Simulation summary

At the HSE06 + spin-orbit coupling level, electron carriers in Nb2S9 (P-1) shows a 900 K Seebeck coefficient when doped to 1e+18 carriers per cubic centimeter of -761 μV/K, a 900 K Seebeck coefficient when doped to 1e+19 carriers per cubic centimeter of -563 μV/K, a 900 K Seebeck coefficient when doped to 1e+20 carriers per cubic centimeter of -365 μV/K and a 900 K Seebeck coefficient when doped to 1e+21 carriers per cubic centimeter of -166 μV/K.
At the HSE06 + spin-orbit coupling level, holes in Ba3CaSn2O6 (P-3m1) shows a 900 K Seebeck coefficient when doped to 1e+18 carriers per cubic centimeter of 616 μV/K, a 900 K Seebeck coefficient when doped to 1e+19 carriers per cubic centimeter of 419 μV/K, a 900 K Seebeck coefficient when doped to 1e+20 carriers per cubic centimeter of 228 μV/K and a 900 K Seebeck coefficient when doped to 1e+21 carriers per cubic centimeter of 80 μV/K.